formula & symmetry & case & functional & remark & summed spin population Σρ(Hf) [electrons] & summed spin population Σρ(O) [electrons] & summed spin population Σρ(Y) [electrons] \\
\hline
HfO2 & Pca21 & Y on Hf's site next to a vacancy of O, charge +2, spin 1/2, on the O site with 3 Hf at a mean 2.10 Å, about C1 symmetry & PBEsol on HSE06 geometries & the electron may be partly the host's own & -0.02 & 1.02 & 0.00 \\